First-principles data

Q: What does DFT-HSE06 give for Ba2CaMoO6 (Fm-3m, #225)?
A: The theoretical min. direct gap is 3.51 eV.

Q: What does DFT-r2SCAN give for the (1 2 1) face of Sc3BO6 (Pnma, #62)?
A: The surface energy is 1.44 J m-2.